cubic CoSi (P2_13), He diffusing interstitially, at the highest saddle for diffusion in three dimensions, He next to 1 Co and 1 Si
functional: r2SCAN meta-GGA
d_min(He-Co): 1.57 Å
d_min(He-Si): 1.83 Å
separation of the helium atom from the closest ideal He-neighboring cobalt lattice site: 1.23 Å
He hop length: 1.57 Å